crystal  symmetry  theory  formation enthalpy [eV atom⁻¹]  observed
ZnCuS2  #122  DFT-r2SCAN  -0.57  -
Cu3SiO4  #66  r2SCAN+U+rVV10  -1.50  -
Nb3TiO6  #148  DFT-HSE06  -2.69  -
AuEr2  #62  DFT-r2SCAN  -0.76  -
Pr2GeS  P4/mmm  DFT-r2SCAN  -1.70  -
Y8Si7CO28  #8  r2SCAN0  -3.42  -
In2ZnCu2S5  #20  DFT-HSE06  -0.70  -
Pt3Se4  #166  r2SCAN+rVV10  -0.39  -
MoZrO4  #141  HSEsol  -2.76  -
ZrMgDy2O6  #14  DFT-r2SCAN  -3.65  -
InMg2CuSe4  #8  DFT-r2SCAN  -0.98  -
PtCsGe  #194  DFT-r2SCAN  -0.34  -
BiZr2Sc  #82  DFT-r2SCAN  -0.39  -
Zn2TeS  Cm  DFT-r2SCAN  -0.73  -
Mo8VSc7Ba16O48  #139  r2SCAN+U  -3.07  -
PbGa2O4  Ama2  DFT-HSE06  -1.72  -
La16Bi15AlO48  R3  B3LYP  -2.47  -
Mg26PbSe27  #225  r2SCANh  -1.46  -
Ga3Ni4Ge  #146  DFT-r2SCAN  -0.36  -
Ga16Te8Se31S  #8  HSEsol  -0.51  -
AgMg2InTe4  I-42m  r2SCAN+rVV10  -0.67  -
PaGdAs2  #123  DFT-r2SCAN  -1.47  -
TiPbO3  #38  r2SCAN+rVV10  -2.60  TiPbO3 (macedonite, P4mm): formation enthalpy -1198.7 kJ/mol (298.15 K)
AlAuNi2  #123  DFT-r2SCAN  -0.36  -